First-principles data

LaMg in Imma, no. 74, keeping the LaIn lattice | r2SCAN meta-GGA | N(E) within ~0.2 eV of EF 1.001 states/eV per atom | average band velocity magnitude at EF 3.042 10⁵ m/s | direction-averaged Drude plasma frequency 3.350 eV | directionally averaged resistivity–mean free path product 16.75 10⁻¹⁶ Ω m²
Be5Cu in F-43m, no. 216, keeping the Be5Pd lattice | DFT (PBEsol) | N(E) within ~0.2 eV of EF 0.160 states/eV per atom | direction-averaged Drude plasma frequency 6.000 eV | directionally averaged resistivity–mean free path product 12.16 10⁻¹⁶ Ω m²
SnSi4GeC4 in Cm, no. 8 | HSE06 hybrid DFT | N(E) within ~0.2 eV of EF 0.071 states/eV per atom
BaGaSiF in P4/nmm, on the lattice of BaAlSiF | v2-sregTM (remark: doubtful) | N(E) within ~0.2 eV of EF 0.106 states/eV per atom
PrAuSn in P63mc, no. 186 | PBEsol+SOC | N(E) within ~0.2 eV of EF 2.399 states/eV per atom | largest on-site spin moment 1.941 Bohr magnetons | highest atom-resolved orbital moment mL in absolute value 1.782 Bohr magnetons
IrPt4 in I4/m | r2SCAN meta-GGA | N(E) within ~0.2 eV of EF 1.459 states/eV per atom
Cu2PtNi in Pmmm, no. 47, keeping the Ru2PtNi lattice | vdW-DF-C09 (remark: doubtful: the average over energy may be far from the value at the Fermi level itself, and can even change the other way) | N(E) within ~0.2 eV of EF 1.367 states/eV per atom
Pd3Ag in Cmmm | r2SCAN meta-GGA | N(E) within ~0.2 eV of EF 1.060 states/eV per atom | average band velocity magnitude at EF 3.475 10⁵ m/s | direction-averaged Drude plasma frequency 6.242 eV | directionally averaged resistivity–mean free path product 6.817 10⁻¹⁶ Ω m²
NbPd2 in Immm, no. 71, -3% biaxial strain parallel to (100) | rVV10 | N(E) within ~0.2 eV of EF 0.654 states/eV per atom | average band velocity magnitude at EF 4.588 10⁵ m/s | elastic strain energy 27.72 meV atom⁻¹ | mean in-plane normal stress in the tension-positive convention -8.743 GPa
K3O4F in I4/mmm, no. 139 | AM05 | N(E) within ~0.2 eV of EF 1.298 states/eV per atom
MnFe2Rh in I4/mmm, no. 139 | optPBE-vdW | N(E) within ~0.2 eV of EF 1.527 states/eV per atom | average band velocity magnitude at EF 3.111 10⁵ m/s | spin polarization near the Fermi level 7.05 % | largest on-site spin moment 0.992 Bohr magnetons
Y2Pt2Sn in Immm | WC | N(E) within ~0.2 eV of EF 0.673 states/eV per atom
HfHgTe2 in P3m1, no. 156 | rSCAN | N(E) within ~0.2 eV of EF 0.128 states/eV per atom
ScTi2N2 in Immm, no. 71 | DFT (PBEsol) | N(E) within ~0.2 eV of EF 0.533 states/eV per atom | modulus of rigidity (Hill average) 132.1 GPa | E_Hill 319.0 GPa | direction-averaged Drude plasma frequency 4.020 eV | directionally averaged resistivity–mean free path product 12.12 10⁻¹⁶ Ω m² | Poisson's ratio (Hill) 0.207
cobalt monosilicide in Pnma, no. 62, +1.2% biaxial strain parallel to (001) | r2SCAN meta-GGA | N(E) within ~0.2 eV of EF 0.557 states/eV per atom | elastic strain energy 3.799 meV atom⁻¹ | mean in-plane normal stress in the tension-positive convention 4.256 GPa
Co2AlSi2 in P-3m1, no. 164, +3% biaxial strain in (0001), no Poisson relaxation | DFT (PBEsol) | N(E) within ~0.2 eV of EF 0.341 states/eV per atom | elastic strain energy 26.93 meV atom⁻¹ | mean in-plane normal stress in the tension-positive convention 11.00 GPa